Computed values

DFT (LDA) gives Bi2Cd4O (space group I4/mmm) a volume of 22 Å³ per atom. DFT (PBEsol) gives TaAsO5 (space group P4/n) (remark: doubtful: two programs disagree under PBEsol) a birefringence (extraordinary less ordinary index) of 0.051. hybrid DFT (HSE06) predicts that CuNiIr (space group I4mm) (external pressure of 7.5 GPa) (remark: without LO-TO splitting) has a top optical phonon of 280 cm⁻¹. DFT (PBEsol) gives MnIrCoGe (space group F-43m) (at 9 GPa) a volume of 12 Å³ per atom.